r2SCAN ΔSCF on r2SCAN+rVV10 geometries gives a surface As atom (bonded to 2 Ga, and to O of the adsorbate; 0.1 Å above the adsorbate-free surface's top heavy atom) beside reacted H2O2 (split into H2O (on Ga) and O (on As and Ga)) on bare, unpassivated (110) GaAs (surface coverage 0.74 nm⁻²) (remark: its lab check passed, but had no case like this; its calibration, in a metal, may not carry over; other products may be lower) a core-level As 3d5/2 binding energy (from the vacuum level of the adsorbate-free surface, calibrated to one measured line) of 46.22 eV.